Computed values

| Compound | Symmetry | Case | Method | Remark | Result |
|---|---|---|---|---|---|
| CoSn | P63/mmc | - | r2SCAN meta-GGA | - | ρ_calc 8.832 g/cm3; average nearest-neighbor distance 2.576 Å; unit-cell parameter a 3.853 Å; c 5.195 Å; mean Co-site bond distance (CN = 6) 2.576 Å |
| Ni4InGe3 | Im-3m | - | r2SCAN meta-GGA | without LO-TO splitting | highest-frequency Γ mode without LO–TO splitting 242 cm⁻¹ |
| CsOsF6 | R-3 | - | PBEsol+SOC | - | highest spin moment of any atom 2.024 Bohr magnetons; largest orbital moment magnitude on any atom 0.146 Bohr magnetons |
| tetragonal zinc orthostannate | I-42m | - | RPA@r²SCAN | - | E_form -1.59 eV per atom |
| rhombohedral Al5 N2 P2 Sb1 | R3m | +0.75% uniaxial strain along [11-20] | r2SCAN meta-GGA | - | calculated band gap E_g 0.00 eV |
| triclinic Nb3 Se10 V1 | P1 | - | DFT (PBEsol) | - | ρ_calc 6.027 g/cm3; average nearest-neighbor distance 2.434 Å; unit-cell parameter a 6.389 Å; lattice constant b 6.498 Å; c 8.277 Å; avg. distance from Nb to its 6 NNs 2.556 Å |
| trigonal Ba3 Nb2 O9 Sr1 | P-3m1 | +1.2% biaxial strain in the (0001) plane | HSE06 hybrid DFT | - | calculated direct band gap 4.401 eV |
| tetragonal Bi2 K1 Mg4 Sb1 | P4/mmm | - | DFT (PBEsol) | without LO-TO splitting | highest-frequency Γ mode without LO–TO splitting 264 cm⁻¹ |
| cubic Au1 Cd1 Ga1 Y1 | F-43m | - | HSE06 hybrid DFT | - | speed of sound (longitudinal, polycrystalline) 3.483 km/s; S-wave velocity of the polycrystalline material 1.639 km/s; Debye temperature from elastic constants 200.1 K |
| orthorhombic Al1 Hg2 | Cmmm | - | r2SCAN meta-GGA | - | lowest zone-centre optic mode frequency (negative when imaginary) -95.87 cm⁻¹ |
| tetragonal Al1 Mg4 Zn1 | I422 | - | DFT (PBEsol) | - | K_0 48 GPa |
| triclinic Mn1 O4 Pt1 | P-1 | - | DFT-LDA | - | highest spin moment of any atom 2.763 Bohr magnetons |
| monoclinic Ca4 Se5 Sn2 Te1 | C2/m | - | DFT (PBEsol) | doubtful: it relaxed to a cell whose proportions differ from the given one's by over 8% | E_form -1.41 eV per atom |
| trigonal Cd2 F6 Sr1 | P-31m | - | r2SCAN meta-GGA | - | ρ_calc 4.740 g/cm3; average nearest-neighbor distance 2.256 Å; unit-cell parameter a 5.825 Å; c 5.083 Å; mean Cd-site bond distance (CN = 6) 2.234 Å |
| Ta4Co7Rh | P-1 | - | r2SCAN meta-GGA | - | electronic DOS in a window of about ±0.4 eV centered on the Fermi energy 0.765 states/eV per atom; shear modulus (VRH average) 103.3 GPa; Hill-averaged Young's modulus 273.4 GPa; ω_max(Γ) of the simulation cell 267.2 cm⁻¹; alloy formation enthalpy from the C2/m parent compounds TaRh2 and TaCo2 63.08 meV atom⁻¹; VRH Poisson's ratio 0.322 |
| W2TiB2 | P4/mbm | - | PBEsol+DMFT | - | calculated band gap E_g 0.00 eV |
| monoclinic Cd2 Hg1 S1 Te2 | Cm | - | HSE06 hybrid DFT | - | calculated band gap E_g 0.90 eV |
| orthorhombic strontium gallate | Pnma | - | r2SCAN meta-GGA | - | directional harmonic mean hole mass ⟨1/m_h*⟩⁻¹ 1.407 m0 |
| tetragonal Ca1 N1 Pt1 | P4_2/mmc | +3% biaxial strain in the (110) plane | HSE06 hybrid DFT | - | lowest zone-centre optic mode frequency (negative when imaginary) 52.32 cm⁻¹ |
| CaGa2O4 | Fd-3m | - | DFT (PBEsol) | - | E_form -2.26 eV per atom |
| ZrNbGe2Sb2 | P4mm | -3% biaxial strain in the (001) plane, other dimensions held | DFT (PBEsol) | - | lowest zone-centre optic mode frequency (negative when imaginary) 116.6 cm⁻¹ |
| rhombohedral Ge3 Sn1 | R3m | - | GFN1-xTB (tight binding) | - | cell volume per atom 26.2 Å³ per atom |
| trigonal F1 Ru1 S1 | P3m1 | - | LDA (VWN) | - | electronic DOS in a window of about ±0.2 eV centered on the Fermi energy 1.135 states/eV per atom; average Fermi velocity 1.331 10⁵ m/s; highest spin moment of any atom 0.000 Bohr magnetons |
| orthorhombic C1 N1 Ta1 Ti1 | Imm2 | - | HSE06 hybrid DFT | - | electronic DOS in a window of about ±0.2 eV centered on the Fermi energy 0.304 states/eV per atom; average Fermi velocity 2.777 10⁵ m/s |
| tetragonal N3 Ti2 Y1 | I4/mmm | - | SevenNet-0 (machine-learned potential) | - | lowest zone-centre optic mode frequency (negative when imaginary) 154.1 cm⁻¹ |
| trigonal Pb3 S4 Se2 Sn3 | P3m1 | +2% uniaxial strain along [0001] | PET-OMat-S (machine-learned potential) | without LO-TO splitting | highest-frequency Γ mode without LO–TO splitting 221 cm⁻¹ |
| rhombohedral Cd3 Te5 Zn2 | R3m | +1.5% uniaxial strain along [11-20] | r2SCAN meta-GGA | - | lowest zone-centre optic mode frequency (negative when imaginary) 22.34 cm⁻¹ |
| hexagonal titanium nitride | P-62m | on the lattice of TiO | HSE06 hybrid DFT | - | electronic DOS in a window of about ±0.2 eV centered on the Fermi energy 0.303 states/eV per atom |
| cubic Al1 Mg1 Nb1 O6 Sr1 | F-43m | - | DFT (PBEsol) | - | calculated band gap E_g 2.00 eV |
| CsLuTeSe | R3m | - | TASK | doubtful | directional harmonic mean hole mass ⟨1/m_h*⟩⁻¹ 0.506 m0 |
| rhombohedral F6 La1 Rh1 | R-3 | - | SevenNet-0 (machine-learned potential) | - | K_0 14 GPa |
| fcc palladium | - | +0.8% biaxial strain in the (110) plane | DFT (PBEsol) | - | electron-phonon coupling strength λ 0.337; electronic MFP λ_e (T = 300 K) 7.520 nm |